{"formula": "cubic ordered Mg0.75Cd0.25Te", "sg": "#215", "case": "Sr_Cd, ordered phase of the alloy", "xc": "DFT-HSE06", "remark": "this charge state isn't settled", "shortest Sr–Te bond length, q = 0 [Å]": 3.12, "distance of the Sr atom from the lattice site, charge 0 [Å]": 0.01}
{"formula": "rhombohedral GeTe", "case": "Sr_Ge", "xc": "DD-RSH-CAM", "shortest Sr–Te bond length, q = 0 [Å]": 3.17, "distance of the Sr atom from the lattice site, charge 0 [Å]": 0.25}